DFT results

HSE06 predicts that SrBaPBr in R3m has a computed smallest valence-to-conduction band gap at the same k-point of 2.225 eV.
r2SCAN predicts that KScIn2Br6 (potassium scandium indium bromide) in R3 has a cell volume per atom of 35.7 A^3/atom.
r2SCAN predicts that VSn2TaO8 (vanadium tin tantalum oxide) in Immm has a largest local magnetic moment (spin contribution) of 1.631 Bohr magnetons.
LDA predicts that TiMoN (titanium molybdenum nitride) in I4_1md has a N(E) within ~0.2 eV of E_F of 0.748 states/eV per atom.